First-principles data

TiSn₃S₅Se₃ (P3m1, No. 156)
functional: optB86b-vdW
remark: doubtful: it includes the strain energy of another functional's geometry
formation energy: -0.67 eV per atom

anti-K2NiF4-type Ca₄Bi₂O
functional: PBEsol+D3(BJ)
remark: doubtful
mean electronic relative permittivity: 12.82
long-wavelength refractive index (mean over directions): 3.581